Computed values

r2SCAN+rVV10 gives the Sc(0001)/K-terminated cubic perovskite-type KMgF₃(001) interface an interfacial distance of 2.77 angstrom.

r2SCAN+rVV10 predicts that Ru(0001) on ZnO(11−20) (wurtzite structure) has an interfacial distance of 2.09 angstrom.

r2SCAN+rVV10 predicts that the Rh(001)/zircon-type ZrSiO₄(101) interface has an interfacial distance of 2.03 angstrom.

r2SCAN+rVV10 gives Ir(001) on Al2O3(01−12) (corundum structure) an interfacial distance of 2.05 angstrom.

r2SCAN+rVV10 gives the NiAl(110)/ZrO₂(001) (tetragonal zirconia type) interface an interfacial distance of 2.00 angstrom.

r2SCAN+rVV10 gives V(110) on NaTaO3(010) (orthorhombic perovskite structure) an interfacial distance of 1.73 angstrom.

r2SCAN+rVV10 gives the Zn(0001)/Hf-terminated orthorhombic perovskite-type SrHfO₃(010) interface an interfacial distance of 2.50 angstrom.

r2SCAN+rVV10 predicts that Mo(110) on ZnO(10−10) (wurtzite structure) has an interfacial distance of 2.03 angstrom.

r2SCAN+rVV10 gives the Ir(001)/rock salt-type MgO(001) interface an interfacial distance of 2.42 angstrom.

r2SCAN+rVV10 gives the Li(110)/fluorite-type CaF₂(110) interface an interfacial distance of 2.61 angstrom.